| Formula | Space group | System | Method | Remark | ¹³C isotropic hyperfine parameter a_iso [MHz] | Anisotropic ¹³C HFC A_aniso (A∥ = A_iso + 2A_aniso) [MHz] | Site spin magnetisation (Voronoi-cell integration) [electrons] |
|---|---|---|---|---|---|---|---|
| 4H-SiC | #186 | P-H pair (P_Si–Hᵢ), 4H polytype, charge +1, spin 1/2, on the hexagonal site of Si, about C3v symmetry, nucleus: C with 4 Si at 1.87 to 1.90 Å, 3.55 Å from the atom with the most spin, mean of 3 alike | PBEsol on HSE06 geometries | this charge is never the stable one | 6.21 | 0.22 | 0.001 |